A Sb-on-Mg substitution (Sb_Mg) in magnesium zinc selenide MgZnSe₂ [P4̄m2] (ordered phase of the alloy) was studied in G0W0@r²SCAN + r²SCAN+rVV10 relaxation energies (remark: a charge may not be stable; an unsure finite-size correction; the host's gap may be too narrow; not converged with the cell's size; not checked against measurements), where its trap level Et − Ev (3+/2+) equals 0.34 eV.
An Ir-on-Ti substitution (Ir_Ti) in tetragonal barium metatitanate was studied in DFT-HSE06 (remark: the perfect host is probably unstable at 0 K; spin-orbit coupling matters here, and is left out; less sure for a partly filled d or f shell; the host's gap is unsure), where its trap level Et − Ev (2+/+) equals 1.28 eV and its trap depth Ec − Et (2+/+) equals 2.07 eV.
Ni on S's site in free-standing monolayer 1T-SnS2 was studied in r²SCAN+rVV10 + SOC (remark: the same atoms are lower as another defect; such values missed their lab check), where its trap level Et − Ev (2+/+) equals -0.33 eV, its trap depth Ec − Et (2+/+) equals 2.29 eV, its ε(+2/+1) − E_vac equals -7.44 eV, its trap level Et − Ev (+/0) equals 0.89 eV, its trap depth Ec − Et (+/0) equals 1.07 eV and its ε(+1/0) − E_vac equals -6.22 eV.
La on Zr's site in monoclinic ZrO2 [P21/c] (net spin 1 μB at charge 0 and 0 μB at charge -1) was studied in DFT-r2SCAN (remark: the same atoms are lower as another defect; this method missed its lab check), where its trap level Et − Ev (0/−) equals 0.17 eV and its trap depth Ec − Et (0/−) equals 3.99 eV.